Computed values

BiSb in R3m / rev-vdW-DF2 / net magnetization: 0.00 μB/atom
V2CuO6(01-1) slab in P-1 / r2SCAN meta-GGA / γ_surf: 0.52 J/m2
Mn4N3 in I4/mmm / r2SCAN meta-GGA / density ρ: 6.14 g cm⁻³ / formation energy with respect to competing phases: 27 meV per atom / atomization energy per atom: 4.46 eV/atom / density of states at the Fermi level: 0.34 per eV per atom
Th8C7 in Fm-3m / r2SCAN meta-GGA / formation energy: -0.39 eV/atom
Gd3NCl6 in P-1 / r²SCAN+rVV10 / shear modulus: 24 GPa / E: 60 GPa
LiTiVO4 in Imma / r²SCAN+U / net magnetization: 0.00 μB/atom
C4N4Te in P212121 / r²SCAN+rVV10 / B0: 13 GPa
Ni2Tm4C5 in Pmm2 / r2SCAN meta-GGA / B0: 152 GPa
BeLiAs in P4/nmm / r2SCAN meta-GGA / formation energy: -0.58 eV/atom
FeV2B2 in P4/mbm / r2SCAN meta-GGA / r²SCAN-calculated μ_0M_s: 0.00 T
GaAg2LaGe in P4/nmm / r2SCAN meta-GGA / formation energy: -0.46 eV/atom
Sc2YN3 in P-3m1 / r²SCAN+rVV10 / density ρ: 4.94 g cm⁻³ / formation energy with respect to competing phases: 54 meV per atom / atomization energy per atom: 6.66 eV/atom
AlY3N2(0001) slab in P63/mmc / r2SCAN meta-GGA / γ_surf: 1.58 J/m2
GaBiO4 in P2/c / HSE06 hybrid DFT / theoretical minimum vertical gap between the valence and conduction bands: 1.37 eV / theoretical Eg (with SOC): 1.36 eV / density ρ: 8.353 g cm⁻³ / formation energy with respect to competing phases: 114 meV per atom
hexagonal Mn3Ge / r2SCAN meta-GGA / density ρ: 7.22 g cm⁻³ / formation energy with respect to competing phases: 36 meV per atom / atomization energy per atom: 3.51 eV/atom / density of states at the Fermi level: 0.59 per eV per atom
BaAs2P in C2/m / r²SCAN+rVV10 / net magnetization: 0.00 μB/atom
Fe6CoSi in R3m / r2SCAN meta-GGA / largest atom-resolved magnetic moment: 2.83 μ_B / μ_0M_s: 2.13 T / unsigned degree of spin polarisation at EF: 36 % / ferromagnetic stabilization energy relative to the lowest competing magnetic order: 47 meV per magnetic atom
ZrSrP2 in R-3m / HSE06 hybrid DFT / theoretical band gap Eg: 0.00 eV
Al4Ba in I4/mmm / r2SCAN meta-GGA / theoretical band gap Eg: 0.00 eV
Cu2InAlS4 in I-4, wavelength: 589 / HSE06 with independent particles, at long wavelengths / static refractive index (HSE06, independent-particle approximation): 2.41 / HSE06 independent-particle birefringence in the long-wavelength limit: 0.012
Cu5V2O10 in P21/c / r²SCAN+U / density ρ: 4.88 g cm⁻³ / formation energy with respect to competing phases: 9 meV per atom; vs experiment: density 4.96 g/cm³ (stoiberite, calculated from X-ray cell)
VZrI6 in P-31m / r²SCAN+D4 / net magnetization: 0.00 μB/atom
MnTi in Pm-3m / r2SCAN meta-GGA / shear modulus: 53 GPa / E: 133 GPa
K-phase YSiO2N in C2/c / diffusion Monte Carlo on cohesion (with LDA's fixed nodes, against r²SCAN) / cohesive energy correction ΔE_coh from diffusion quantum Monte Carlo: 0.02 eV/atom